Crystal	Space group	Case	Theory	Remark	Result
La$_{2}$YScO$_{6}$	P2$_{1}$/c, No. 14	-	SevenNet-0 (machine-learned potential)	-	shear modulus (Hill average) 60.00 GPa; Young's modulus (Hill average) 157.6 GPa; Poisson's ratio (Hill average) 0.314; longitudinal speed of sound in a polycrystal 6.183 km/s; transverse speed of sound in a polycrystal 3.222 km/s; elastic Debye temperature 439.3 K
Fr$_{2}$AsOF$_{5}$	I4mm, No. 107	neutral missing fluorine atom (site 1 of 2), 36-atom cell	hybrid DFT (HSE06)	-	calculated gap between filled and empty levels 2.445 eV; net spin moment of the cell 1 μB; largest spin moment on one atom 0.152 μB
Ir$_{4}$InSe$_{8}$	I$\bar{4}$m2, No. 119	neutral antisite indium on the selenium sublattice (3-fold site), 26-atom cell, from the pure elements	r2SCAN+SOC	doubtful: it includes the strain energy of another functional's geometry	defect formation energy 1.29 eV
Ba$_{2}$RhNi$_{2}$ (10$\bar{1}$0)	R$\bar{3}$m, No. 166	3.7 Å film	optB86b-vdW	doubtful: a label or description may not fit the structure that was computed	work function 2.30 eV
Rb$_{2}$K$_{4}$SbBi	P$\bar{6}$m2, No. 187	barium at the rubidium position (next to 3 Bi and 6 K), 1 in 6	AM05	doubtful	substitution energy -0.32 eV
Cr3Si-type V$_{3}$Pt	-	gallium at the platinum position, 1 in 8	hybrid DFT (HSE06)	-	density of states within about 0.4 eV of the Fermi level 0.640 states/eV per atom
Mg2SeTe	R3m	(11-20) surface, 15.3 Å film	DFT (r2SCAN)	-	electron affinity 3.18 eV
ordered In$_{0.8}$Al$_{0.2}$P$_{0.2}$Sb$_{0.8}$	Imm2, No. 44	-	hybrid DFT (HSE06)	-	calculated smallest direct gap 0.425 eV
TaTiNb4Ge4	P4/m	-	DFT (r2SCAN)	-	density of states within about 0.4 eV of the Fermi level 0.474 states/eV per atom; energy of mixing from TiNb2Ge2 and TaNb2Ge2 in the P4/mbm structure -3.223 meV/atom
T′-La2CuO4	I4/mmm	Lu substituting for La, 1 in 10	DFT (PBEsol)	-	density of states within about 0.4 eV of the Fermi level 0.245 states/eV per atom
Hf$_{3}$CN$_{2}$	P4/mmm, No. 123	lead at the hafnium position (next to 2 C and 4 N), 1 in 24	SevenNet-l3i5 (machine-learned potential)	-	substitution energy 7.13 eV
alpha-Sr$_{2}$VO$_{4}$	-	tantalum at the vanadium position, 1 in 5	DFT (r2SCAN)	-	lattice constant a 3.850 Å; lattice constant c 12.71 Å; mean distance from the doped site to its 6 nearest neighbours 1.971 Å; change in volume per atom 2.971 %